Task: estimate the rev-vdW-DF2//r²SCAN+rVV10 result for AlMe2Cl adsorbed on 4H-SiC(000-1), with one H on each top C atom (adsorbed as the whole molecule, 1.02 per square nanometre) (remark: not checked against measurements; counts from the monomer, though the vapour can be largely dimers).
Answer: binding energy to the surface (negative if bound) -0.42 eV

Task: estimate the HSE result for interstitial H in loosely packed, low-density amorphous InGaZnO$_4$ (4.75 g/cm³) (168-atom model no. 3, E$_F$ = E$_{CBM}$, chemical potential from ½H$_2$) (remark: a learned potential made the glass; the activation energy is too high, to judge by measurements).
Answer: formation energy of the most stable site plus percolation barrier for migration, charge +1 0.64 eV

Task: estimate the B2GP-PLYP-D3(BJ)//ωB97X-D3(BJ) result for the gas-phase dissociative electron attachment e⁻ + TiF3(NMe2) → TiF3⁻ + NMe2 (remark: not checked against measurements).
Answer: E$_{th}$ (thermochemical, 0 K) 2.38 eV

Q: What does harmonic transition-state theory on RPBE//rev-vdW-DF2 give for the splitting of surface-bound CH$_2$CC into surface-bound CH$_2$ and C2 on the nitrogen-terminated (10-11) face of the epsilon phase of TaN?
A: The log10(k$_1$/s⁻¹), forward step, T = 200 °C is -1.7, the log10(k$_1$/s⁻¹), forward step, T = 300 °C is 0.9, the log10(k$_1$/s⁻¹), forward step, T = 400 °C is 2.8 and the log10 k$_b$ (s⁻¹ per site, unit coverages) at 300 °C is 0.9.

Task: estimate the PBEsol on HSE06 geometries result for an O vacancy with added 2 H (charge 0; 1.2 Å into the monoclinic HfO2 from the interface; nearest its centre are H at 0.8 Å, H at 1.1 Å and Hf at 1.8 Å) in a stack of monoclinic HfO2(001) on amorphous SiO2 (remark: atoms' shifts narrowly missed their lab check; one small model of the interface).
Answer: initial-state contribution to the defect-induced O 1s binding-energy shift of an atom 3.5 Å from the defect's center 0.01 eV, initial-state contribution to the defect-induced Hf 4f binding-energy shift of an atom 3.7 Å from the defect's center 0.06 eV, average initial-state O 1s BE shift due to the defect for 2 atoms 3.7 Å from its center -0.11 eV, initial-state contribution to the defect-induced Hf 4f binding-energy shift of an atom 4.0 Å from the defect's center 0.00 eV and initial-state contribution to the defect-induced O 1s binding-energy shift of an atom 4.0 Å from the defect's center 0.02 eV

Task: estimate the PBEsol on r²SCAN geometries result for interstitial Si diffusion in titanium diboride (TiB$_2$) (#191) (remark: not checked against measurements; may not be converged with the cell's size).
Answer: solution energy at the highest saddle point, relative to bulk Si 11.28 eV

Task: estimate the RPBE + a Boltzmann size-effect model result for rock-salt tin monophosphide (#225) (grain-boundary-free, perfectly rough surfaces (p = 0), orientationally averaged) (remark: not checked against measurements; its bulk resistivity comes from a calculation that missed its lab check).
Answer: film resistivity ρ at t = 5 nm, T = 295 K 20.6 μΩ-cm, film resistivity ρ at t = 10 nm, T = 295 K 15.5 μΩ-cm, film resistivity ρ at t = 20 nm, T = 295 K 13.0 μΩ-cm and film resistivity ρ at t = 50 nm, T = 295 K 11.6 μΩ-cm

Task: estimate the PBEsol on r²SCAN+rVV10 geometries result for a freestanding nanosheet of polar Pmn2_1-phase HfO$_2$ with (110) faces and 4 cation layers (bare slab, Miller indices for a 3.4 × 5.1 × 3.8 Å cell) (remark: not checked against measurements).
Answer: surface energy γ (mean of both faces) 1.34 J/m², ΔE vs. bulk monoclinic (P21/c) 601.9 meV per cation, parent bulk phase energy with the monoclinic (P21/c) bulk set to zero 115.1 meV per cation and size of the vacuum-level shift from one face to the other 0.00 eV

Q: What does r²SCAN+rVV10 give for Sc-substituted polar orthorhombic HfO$_2$ with Sc on 6.25% of cation sites and 1.56% of the O sites vacant to compensate it (ε$_{biax}$ = +1%, (001) film, one Hf$_{30}$Sc$_2$O$_{63}$ SQS, monodomain, axes: 1 long, 3 along P (P = 0 in fluorite)) (remark: not checked against measurements)?
A: The substrate-clamped piezoelectric constant d$_{33}$,f in the out-of-plane direction is -3.98 pm/V.

Q: What does rev-vdW-DF2 give for the loss of one H atom from adsorbed SiHCl$_2$ to the Rh(211) surface, leaving SiCl$_2$* and H* (remark: this method missed its lab check; the saddle is mainly another motion than the bond's breaking)?
A: The activation energy from the adsorbed reactant is 0.29 eV.

Task: estimate the PBE0-D3(BJ) result for the gas-phase reaction [B(SH)3]2 → 2 B(SH)3 (remark: not checked against measurements; the dimer is a loose pair).
Answer: ΔH_298K of dissociation 15.5 kJ/mol and molar reaction entropy Δ_rS_m at 298 K and 1 bar 136 J/(mol K)

Q: What does ωB97X-D3(BJ) give for gaseous MgCl(OSiMe3) (name: chloro(trimethylsiloxo)magnesium)?
A: The zero-point vibrational energy is 3.190 eV.

Task: estimate the LAK on r²SCAN geometries result for a Ga atom (with a share of the trapped electrons; neighbours O at 1.83, 1.88 and 1.95 Å; nearest metal Ga at 2.87 Å; 1.61 Å from the defect) at an O vacancy (charge 0; the missing O was bonded to 2 Ga and 1 Zn; nearest metals Ga at 1.6 Å, Ga at 1.7 Å, Zn at 1.8 Å, Ga at 3.7 Å and Zn at 3.9 Å) in amorphous mixed oxide of indium, gallium and zinc in the atomic proportions 1:3:2 (remark: such values missed their lab check; a learned potential made the glass).
Answer: C_Q(⁷¹Ga) 14.4 MHz and quadrupolar asymmetry 0.75

Q: What does rev-vdW-DF2 give for Al(CH$_3$O)I adsorbed on the (110) facet of Al$_3$Ta with Al as the terminating layer (remark: this method missed its lab check)?
A: The energy of formation from Al(s), CH$_4$(g), H$_2$O(g), HI(g) and H$_2$(g) is -2.26 eV.

Task: estimate the PBE0-D3(BJ)//ωB97X-D3(BJ) result for the homogeneous gas reaction in which SiH$_2$I$_2$ and Al(CH$_3$)$_3$ swap ligands to yield SiH$_2$ICH$_3$ and Al(CH$_3$)$_2$I (remark: not checked against measurements).
Answer: molar reaction enthalpy Δ$_r$H at T = 298 K -89.9 kJ/mol

Q: What does HISS give for the N_O defect in a-In-Ga-Zn-O with a cation ratio of In:Ga:Zn = 2:1:1 (first shell of the O site before the defect is introduced: Ga at 1.87 Å, In at 2.05 and 2.14 Å) (remark: a learned potential made the glass; not checked against measurements, and a related check on crystals missed; a single hole may be bound too weakly; one site in one model)?
A: The donor ionization energy (0/+1) is 1.95 eV, the (-1/0) defect level below the bottom of the conduction band is 0.56 eV, the (0/+1) defect level above the top of the valence band is 1.10 eV and the acceptor ionization energy (-1/0) is 2.49 eV.